When the (11-20) surface plane of trigonal Sr2Ag2PBi in P3m1, No. 156 (film thickness 9.3 Å) is calculated with r2SCAN, the EA is 3.0 eV.
We ran LDA on the (11-20) surface of Ca3SeC3 in P-6m2 (6.1 Å film) and found that its EA is 3.2 eV.
We ran PBEsol on a (11-20) film of Rb3HCl2 (about 9 Å thick ({110} on the underlying cubic axes)) and found that its EA is 1.0 eV.
We ran PBEsol on the (11-20) surface plane of trigonal NaFeO6I in P312, No. 149 (film thickness 5.0 Å) and found that its EA is 5.9 eV.
When the (11-20) surface plane of rhombohedral SrZnO2 in R-3m, No. 166 (film thickness 3.8 Å) is calculated with r2SCAN, the EA is 2.0 eV.
When the (100) surface plane of orthorhombic Ba2HgAsBi in Cmc21, No. 36 (film thickness 9.5 Å) is calculated with HSE06, the EA is 2.9 eV.
When the (11-20) surface plane of trigonal ordered YCuGe0.5Sn0.5 in P3m1, No. 156 (film thickness 4.4 Å) is calculated with LDA, the EA is 3.4 eV.
We ran PBEsol on the (010) surface plane of orthorhombic BeGeN2 in Pna21, No. 33 (film thickness 5.9 Å) and found that its EA is 3.7 eV.
When a free-standing 2D crystal of monoclinic Hf2ZrS4Se2 in C2, No. 5 (3 layers thick) is calculated with r2SCAN, the EA is 5.2 eV.
We ran LDA on the (100) surface of Zn2GaNO2 in Cmc21 (14.4 Å film) and found that its EA is 4.6 eV.
We ran HSE06+D3 on a free-standing 2D crystal of monoclinic ordered Hf0.4Zr0.4Ti0.2Se2 in Cm, No. 8 (number of layers: 1) and found that its EA is 5.0 eV.
We ran PBEsol on the (10-10) surface plane of rhombohedral Li2TlAsI6 in R-3, No. 148 (film thickness 8.3 Å) and found that its EA is 4.7 eV.